Calculated properties

According to HSE06+D3(BJ), Pd₃TeS₂Se₃ in P3m1, #156 has a calculated E_gap of 0.0 eV.
According to HSE06, BaPt₄In in F4̄3m, #216 has a calculated E_gap of 0.0 eV.
According to MACE-MPA-0 (machine-learned potential), YCoSn₂ in Cmcm, #63 has a B_0 of 90 GPa.
At the PBEsol level, Mg₂BeCdS₄ in R3m, #160 shows a Debye temperature derived from elastic moduli of 311.5 K.